First-principles data

r²SCAN run on tetragonal CeZr₃O₈ (I-42m) finished: bulk modulus = 166 GPa
r²SCAN+rVV10 run on orthorhombic Ho₅CoSb₂ (Pnma) (remark: 4f levels left out) finished: calculated band gap = 0.00 eV
r²SCAN run on hexagonal Y₅Pb₃ (P6₃/mcm) finished: elongation of the equilibrium shape = 1, flatness of the equilibrium shape = 1.19, share of the equilibrium shape on its main form of face = 37 %, mean surface energy of the equilibrium shape = 1.05 J/m², formation energy of a 5 nm particle = -0.504 eV per atom, sphericity of the equilibrium shape = 0.96
r²SCAN run on tetragonal AgAlGeSe₄ (I-4) finished: volume = 25.4 Å³/atom
r²SCAN run on C15 ScAl₂ finished: mean energy of a set of vacancies = 1.81 eV
r²SCAN run on tetragonal Rb₂CaF₄ (I4/mmm) finished: formation energy = -3.47 eV/atom
r²SCAN run on trigonal Hf₂N₂S (P-3m1) finished: formation energy = -1.98 eV/atom
r²SCAN+U run on tetragonal ZnMnSnO₄ (P4₁22) finished: density = 5.97 g/cm³, energy above competing phases = 11 meV/atom
r²SCAN run on orthorhombic NbSn₂ (Fddd), (011) surface finished: adsorption energy of whole CH4 in r2SCAN = -0.16 eV
GW (G0W0 from r²SCAN) run on orthorhombic SrIn₂Se₂S₂ (Cccm), start: r²SCAN finished: calculated band gap = 3.35 eV
r²SCAN run on hexagonal Zr₆FeTe₂ (P-62m), (21-30) surface finished: surface energy = 1.29 J/m2
r²SCAN run on Co5Al6 (Immm), (101) surface finished: work function = 4.25 eV
r²SCAN+rVV10 run on trigonal ordered Cs₀.₅Na₂.₅As (P3m1) finished: volume = 29.9 Å³/atom
GGA-PBEsol run on Sc5Ge3 (P63/mcm), (11-22) surface finished: surface energy = 1.52 J/m2
r²SCAN+D4 run on 1T-NbTe₂, ISPIN = 1 finished: formation energy = -0.52 eV/atom
r²SCAN+rVV10 run on monoclinic TeS₄O₁₄ (P2₁/c), (11-1) surface finished: surface energy = 0.19 J/m2
r²SCAN+rVV10 run on tetragonal TaCu (P4/nmm), (103) surface finished: work function = 4.51 eV
r²SCAN+rVV10 run on Sc3Bi2Te (C2/m), (10-1) surface finished: surface energy = 0.59 J/m2
r²SCAN+U run on Ti7VF24 (P-1) finished: volume = 13.8 Å³/atom
the study of a defect (r²SCAN+rVV10, against HSE06's band edges) run on monoclinic Cu₂SiTe₃ (Cc), Mg interstitial (Mgᵢ) finished: defect's formation energy in mid-gap, under the growth that favours it = 2.44 eV, interstitial's formation energy in mid-gap, from its element = 0.53 eV
r²SCAN run on orthorhombic ZrRhCu (Pnma) finished: density = 8.87 g/cm³, energy above competing phases = 57 meV/atom, cohesive energy = 5.53 eV/atom, states at Fermi level = 0.50 per eV per atom
r²SCAN run on triclinic ScTi₉N₉ (P-1), dilute limit of Bi doping finished: heat of solution of Bi = 6.92 eV, heat of solution of Bi at saturation = 7.16 eV, change of volume by one atom of Bi = 12.5 Å³
r²SCAN run on hexagonal HfCoGa (P-62m) (remark: the magnetic order is undecided) finished: largest atomic moment = 0.90 μB, magnetisation = 0.07 T, size of the spin polarisation at Fermi level = 0.00 %
QSGW run on orthorhombic ordered In₀.₂Al₀.₈Sb (Imm2) finished: least direct gap by QSGW = 2.11 eV